Simulation summary

| compound | system | method | remark | electronic DOS in a window of about ±0.2 eV centered on the Fermi energy [states/eV per atom] |
|---|---|---|---|---|
| InSb2Te4 | ultrathin sheet, bilayer, 180° twist, Te on top of Te | optPBE-vdW | doubtful | 0.561 |